Calculated properties

- bare (0001)-oriented ruthenium surface, ordered monolayer of the thiol C6HF5S (R-SH → RS* + ½ H2, R = pentafluorophenyl), packing density 2.65 molecules/nm², 1 per supercell: rev-vdW-DF2 (remark: this kind of calculation missed its lab check; such tilts were far too large; a ring has leant over, and binds through its carbons) chain tilt θ$_t$ away from the perpendicular to the surface 66 degrees